* trigonal CsCaInBr6 [P312]: r2SCAN with spin–orbit coupling valence-band spin splitting 14 meV, spin-splitting parameter α of the valence band 0.06 eV Å, conduction-band spin splitting 0.00 meV
* CaNi2GeAs [I4mm]: DFT-r2SCAN number of electrons in occupied 3d states per Ni atom 8.9, occupied Ni 3d band center relative to the Fermi level -2.06 eV, number of electrons in occupied 4s states per Ge atom 1.6, occupied Ge 4s band center relative to the Fermi level -9.13 eV, number of electrons in occupied 4p states per Ge atom 3.3, occupied Ge 4p band center relative to the Fermi level -3.54 eV
* orthorhombic ordered Sr1.5Ca0.5Bi [Ibam]: DFT-HSE06 theoretical E_gap 0.2 eV
* Y2InSbO7 [Imma]: DFT-r2SCAN theoretical direct band gap 3.08 eV, theoretical Eg (with SOC) 3.09 eV; vs experiment: Y2InSbO7 (pyrochlore, Fd-3m): optical gap 2.62 eV
* Ag3Au4 [I4/mmm]: DFT-r2SCAN R at λ = 450 nm 52 %, R at λ = 550 nm 74 %, R at λ = 633 nm 88 %, R at λ = 650 nm 90 %
* tetragonal Sr2Pt3Zn4In [P-4m2]: DFT-r2SCAN density of states at the Fermi level 0.39 per eV per atom
* orthorhombic NbN2F5 [Imm2]: r2SCAN+rVV10 VB1–VB2 splitting 0.05 eV
* tetragonal SrLa2YRu [P4/mmm]: DFT-r2SCAN principal component of the electric field gradient at the strontium site 0.87 ×10²¹ V/m², quadrupole asymmetry parameter for strontium 0.00, modulus of the strontium nuclear quadrupole coupling e²Qq/h 6.38 MHz, Sr NQR frequency ν_NQR (highest line) 1.06 MHz, principal component of the electric field gradient at the lanthanum site -2.45 ×10²¹ V/m², quadrupole asymmetry parameter for lanthanum 0.43
* Ti4FeRu3 [Pmmm]: DFT-r2SCAN maximum integrated spin magnetization within an atomic sphere 1.07 μ_B
* tetragonal La2Pd3GeSi4 [P-4m2]: DFT-r2SCAN ħω_p 3.99 eV, square root of the mean-square Fermi velocity 5.85 ×10⁵ m/s, ρλ 19.5 ×10⁻¹⁶ Ω m², minimum plasma energy ħω_p 2.51 eV, maximum Drude plasma frequency 4.55 eV, product of resistivity and electron mean free path along the most favourable axis 15.4 ×10⁻¹⁶ Ω m²
* monoclinic PbRhH2F8 [C2/m]: r2SCAN+rVV10 number of electrons in occupied 6s states per Pb atom 1.9, centroid of the occupied Pb 6s PDOS (E_VBM = 0) -5.90 eV, number of electrons in occupied 6p states per Pb atom 0.6, centroid of the occupied Pb 6p PDOS (E_VBM = 0) -4.74 eV, number of electrons in occupied 4d states per Rh atom 6.6, centroid of the occupied Rh 4d PDOS (E_VBM = 0) -3.52 eV
* orthorhombic PaSc2Fe2 [Immm]: DFT-r2SCAN average imaginary part of the interband relative permittivity (800–2500 nm) 37
* SnIBr [P3m1]: r2SCAN+rVV10 principal component of the electric field gradient at the bromine site -2.54 ×10²¹ V/m², quadrupole asymmetry parameter for bromine 0.00, modulus of the bromine nuclear quadrupole coupling e²Qq/h 18.9 MHz, Br NQR frequency ν_NQR (highest line) 9.47 MHz
* tetragonal Ti2IrPtCu2In2 [P-4m2]: DFT-r2SCAN average Bader volume per Ti atom 10.1 Å³, average Bader volume per Ir atom 23.0 Å³, average Bader volume per Pt atom 22.9 Å³, average Bader volume per Cu atom 13.8 Å³, average Bader volume per In atom 15.7 Å³
* triclinic C9H13Cl2CuN3 [P-1]: r2SCAN+rVV10 nearest-neighbour N–H distance 1.02 Å, nearest-neighbour H–C distance 1.08 Å, nearest-neighbour N–C distance 1.28 Å, nearest-neighbour N–Cu distance 1.96 Å, nearest-neighbour Cu–Cl distance 2.28 Å, nearest-neighbour H–Cl distance 2.34 Å
* hexagonal ScHfPd4Ga2 [P-6m2]: DFT-r2SCAN volume per atom 17 Å³/atom
* YMg2Au8 [C2/m]: DFT-r2SCAN absorption cross section per unit volume of a small sphere in water from 400 to 700 nm 21 μm²/μm³, absorption cross section per unit volume of a small sphere in water from 700 to 1350 nm 3.5 μm²/μm³
* Rb3Au2TlSb2 [Pm]: r2SCAN+rVV10 effective electron mass at 7° to the a direction 0.41 m0, effective electron mass in the b direction 0.48 m0, effective electron mass at 7° to the ab-plane normal 2.4 m0
* orthorhombic SrPtIn4 [Cmcm]: DFT-r2SCAN density of states at the Fermi level 0.32 per eV per atom
* triclinic C26H24Cl2CoN4O8 [P-1]: r2SCAN+rVV10 formation energy -0.3 eV per atom
* orthorhombic Y3Ir2Ga2 [Pbcm], 193Ir Mössbauer spectrum: DFT-r2SCAN isomer shift (IS) at the Ir site relative to Ir metal 1.23 mm/s
* rhombohedral Ca3Fe2(SeO3)6 [R-3c]: r2SCAN+U number of electrons in occupied 3d states per Fe atom 5.6, centroid of the occupied Fe 3d PDOS (E_VBM = 0) -5.89 eV, number of electrons in occupied 4p states per Se atom 2.1, centroid of the occupied Se 4p PDOS (E_VBM = 0) -4.80 eV, number of electrons in occupied 2p states per O atom 5.0, centroid of the occupied O 2p PDOS (E_VBM = 0) -2.71 eV
* hexagonal LiPrSn [P6_3mc]: DFT-r2SCAN number of electrons in occupied 5d states per Pr atom 2.1, occupied Pr 5d band center relative to the Fermi level -1.58 eV, number of electrons in occupied 5s states per Sn atom 1.4, occupied Sn 5s band center relative to the Fermi level -6.92 eV, number of electrons in occupied 5p states per Sn atom 3.4, occupied Sn 5p band center relative to the Fermi level -1.48 eV
* rhombohedral Na4Nd3TmS8 [R-3m]: DFT-r2SCAN convex hull distance ΔE_hull 8 meV atom⁻¹, crystallographic density Dx 4.14 g cm⁻³
* MgSnVCl6 [P-31c]: r2SCAN+U number of electrons in occupied 5s states per Sn atom 2.0, centroid of the occupied Sn 5s PDOS (E_VBM = 0) -5.50 eV, number of electrons in occupied 5p states per Sn atom 1.2, number of electrons in occupied 3d states per V atom 3.6, centroid of the occupied V 3d PDOS (E_VBM = 0) -0.86 eV, number of electrons in occupied 3p states per Cl atom 5.6
* orthorhombic MnNi14Zn [Amm2]: DFT-r2SCAN saturation magnetic polarisation Js 0.88 T, electron spin polarisation at εF -68 %
* orthorhombic TiNb12In3 [Pmmm]: DFT-r2SCAN average Bader volume per Ti atom 11.9 Å³, average Bader volume per Nb atom 18.4 Å³, average Bader volume per In atom 21.0 Å³
* rhombohedral Sc3MgPd4 [R-3m]: DFT-r2SCAN real part of the relative permittivity at 633 nm -4.6, imaginary part of the dielectric function at 633 nm 5.2
* monoclinic Na2YTiS4 [P2/m]: DFT-r2SCAN volume per atom 21 Å³/atom
* orthorhombic CaCu3Ga5 [Cmcm]: DFT-r2SCAN principal component of the electric field gradient at the calcium site -0.51 ×10²¹ V/m², quadrupole asymmetry parameter for calcium 0.63, modulus of the calcium nuclear quadrupole coupling e²Qq/h 0.507 MHz, Ca NQR frequency ν_NQR (highest line) 0.104 MHz
* orthorhombic CsPbPSe4 [Pnma]: r2SCAN+rVV10 (remark: elastically unstable) elastic stiffness C11 34.4 GPa, elastic stiffness C12 10.1 GPa, elastic stiffness C13 15.2 GPa, elastic stiffness C22 47.4 GPa, elastic stiffness C23 9.9 GPa, elastic stiffness C33 23.3 GPa
* hexagonal TmMnO3 [P6_3cm]: r2SCAN+U electron band mass 1.10 m0